Computed values

| formula | case | theory | remark | energy of the heaped or upright form less the flat-lying form [eV] |
|---|---|---|---|---|
| Sb_n cluster (n = 2) adsorbed on a 1T-phase PtSe2 monolayer | no chemical reaction with the support | r2SCAN+rVV10 | this method missed its lab check | 0.22 |
| Co_3 cluster on α-cristobalite SiO2(101) (4.9 NH2/nm²) | no chemical reaction with the support | rev-vdW-DF2 | the same calculation in r2SCAN+rVV10 missed its lab check; may include a change of the surface itself; the surface is metastable, as it has a lower form; the flat form isn't level | 0.11 |
| clean m-WO3(001) surface with an adsorbed Rh_6 cluster | no chemical reaction with the support | PBEsol | the same calculation in r2SCAN+rVV10 missed its lab check; may include a change of the surface itself; the flat form isn't level | -2.03 |
| rhenium cluster (n = 6) on a bare TiC(100) substrate | no chemical reaction with the support | r2SCAN+rVV10 | this method missed its lab check | 1.45 |
| indium cluster (n = 4) on a bare TaC(100) substrate | no chemical reaction with the support | r2SCAN+rVV10 | this method missed its lab check | 1.23 |
| Sb2 cluster adsorbed on monolayer MoSe2 | no chemical reaction with the support | r2SCAN+rVV10 | this method missed its lab check | 0.08 |
| zinc cluster (n = 2) on a bare GaN(10-10) substrate | no chemical reaction with the support | PBEsol | the same calculation in r2SCAN+rVV10 missed its lab check | 0.54 |
| indium cluster (n = 4) on a bare RuO2(110) substrate | no chemical reaction with the support | RPBE | the same calculation in r2SCAN+rVV10 missed its lab check; the slab's magnetism may be an artefact | 0.37 |
| a 2-atom Re cluster on bare monoclinic HfO2(-111) | unreacted with the surface | PBEsol | the same calculation in r2SCAN+rVV10 missed its lab check; rests on an intact structure that is metastable against reacting with the surface; the heaped form may be barely stable, or a saddle | 0.94 |
| Sn_6 on one layer of hexagonal BN (h-BN) | no chemical reaction with the support | RPA@PBEsol//r2SCAN+rVV10 | not checked against measurements; its convergence wasn't tested | -1.49 |
| gold cluster (n = 4) on a bare RuAl(110) substrate | no chemical reaction with the support | RPBE | the same calculation in r2SCAN+rVV10 missed its lab check; a larger cell may hold a lower, longer shape | 0.43 |
| 4-atom Cu cluster on θ-TaN(0001) with a full layer of NH in the sites of the next N | no chemical reaction with the support | RPBE | the same calculation in r2SCAN+rVV10 missed its lab check; another search's cluster is lower in this method; rests on an intact structure that is metastable against reacting with the surface; the flat form may be barely stable, or a saddle; an idealized termination | -1.76 |
| cluster of 5 Zn atoms on adsorbate-free tetragonal W2N(001) isostructural with β-Mo2N | no chemical reaction with the support | PBEsol | the same calculation in r2SCAN+rVV10 missed its lab check; the surface is metastable, as it has a lower form | 1.68 |
| a 3-atom Mn cluster on Ru(0001), with a full layer of H in fcc hollows | unreacted with the surface | RPBE | the same calculation in r2SCAN+rVV10 missed its lab check; rests on an intact structure that is metastable against reacting with the surface | 1.06 |
| Sn_3 supported on CH3-passivated Si(111), every top-layer Si atom capped by a single CH3 | no chemical reaction with the support | r2SCAN+rVV10 | this method missed its lab check; may include a change of the surface itself | 0.02 |
| Mn_3 cluster on TiN(111) with F at 100% of the next-layer N sites | no chemical reaction with the support | RPBE | the same calculation in r2SCAN+rVV10 missed its lab check; rests on an intact structure that is metastable against reacting with the surface; its magnetic state differs between methods; an idealized termination | -0.29 |
| a 5-atom In cluster on Rh(111) | unreacted with the surface | r2SCAN+rVV10 | this method missed its lab check; the program warned about an electronic state; the slab's magnetism may be an artefact | 1.20 |
| Sb_3/CoSi2(111) (bare, Si-Co-Si-terminated) | no chemical reaction with the support | r2SCAN+rVV10 | this method missed its lab check | 2.28 |
| iron cluster (n = 2) on a bare GaAs(110) substrate | no chemical reaction with the support | HSE06+D3(BJ)//r2SCAN+rVV10 | the same calculation in r2SCAN+rVV10 missed its lab check; an atom lies within the surface; rests on an intact structure that is metastable against reacting with the surface; the flat form isn't level | -0.37 |
| 4-atom aluminum cluster on the bare (110) surface of rutile TiO2 | no chemical reaction with the support | r2SCAN+rVV10 | this method missed its lab check; an atom lies within the surface; the lowest form lies wholly beneath the top layer; the two forms lie at unlike depths, so it's no preference of shape; depends on the slab's thickness | 3.10 |
| Sn5 cluster adsorbed on monolayer MoTe2 | no chemical reaction with the support | PBEsol | the same calculation in r2SCAN+rVV10 missed its lab check | -0.72 |
| 4-atom bismuth cluster supported on the bare (10-10) surface of wurtzite ZnO | no chemical reaction with the support | HSE06+D3(BJ)//r2SCAN+rVV10 | the same calculation in r2SCAN+rVV10 missed its lab check | 0.22 |